Simulation summary

Within r²SCAN, NdBC [No. 19] is found to have an average Bader volume per Nd atom of 19.1 Å^3, an average Bader volume per B atom of 7.8 Å^3 and an average Bader volume per C atom of 17.1 Å^3.